Computed values

RhRuZrMg (space group P-43m, No. 215) by BEEF-vdW (remark: doubtful: it includes the strain energy of another functional's geometry) → E − E(F-43m ordering) 1.806 meV atom⁻¹